Task: estimate the r2SCAN result for an O atom (bonded to 2 Ga and 1 Zn; 2.82 Å from the defect) at an O vacancy (charge +2; the missing O was bonded to 2 Ga and 1 Zn; nearest metals Ga at 2.2 Å, Zn at 2.3 Å, Ga at 2.6 Å, Zn at 3.0 Å and Ga at 3.3 Å) in low-density a-InGaZnO$_{4}$ (ρ = 5.24 g/cm³) (remark: such values missed their lab check; a learned potential made the glass; the structure isn't a minimum in HSE06; includes a lasting rearrangement of the glass).
Answer: ¹⁷O C_Q 5.57 MHz and η$_{Q}$ 0.57